Calculations on Eu at the Zn position (EuZn) in ordered ZnTe0.5Se0.5 (space group Cm) (2a site (0.75, 0, 0.22), most favorable growth conditions for the defect) with r2SCAN+rVV10 with HSE06 band edges (remark: further charges may be stable) yield a defect formation energy E^f for a mid-gap Fermi level of 1.52 eV. With HSE06, we obtain for the (001) face of Ti3TaO8 (space group P2) (top layer 2 O, then Ti and Ta, from the bulk band edges) an electron affinity (EA) of 4.30 eV. With r2SCAN+rVV10, we obtain for YAuTe2 (space group R3m) a V/N of 31.0 Å^3/atom. Calculations on a Cu vacancy (VCu) in wurtz-kesterite copper zinc silicon sulfide (on the 2a site, fractional coordinates 0, 0.15, 0) with r2SCAN with HSE06 band edges yield a (0/-) acceptor level above the valence band of 0.17 eV and a (0/-) acceptor level below the conduction band of 2.88 eV. With HSE06, we obtain for the (001) face of ErSF (space group P4/nmm) (top layer S, then Er, from the bulk band edges) (remark: 4f levels left out) a VBM depth below vacuum of 7.26 eV. With r2SCAN, we obtain for the (0001) surface of Ba2CdB6O12 (space group R-3) (ending in Ba over 3 O) a surface energy σ of 0.51 J/m^2. With r2SCAN, we obtain for the (100) face of Na4P4O8N4H4·2H2O (space group C2/c) (top layer half a plane of Na2H2, then O) a Na surface-atom displacement along the outward normal, referenced to the slab center of -0.94 Å and a H surface-atom displacement along the outward normal, referenced to the slab center of -0.12 Å. With r2SCAN, we obtain for a neutral Ta vacancy (VTa) in Ta5Ge3 (space group I4/mcm) (Wyck. 4b, frac. coords. 0 0.5 0.25, Ta-rich environment) a defect formation energy without geometry optimisation of 2.74 eV and a change in net magnetisation of 0.0 μB.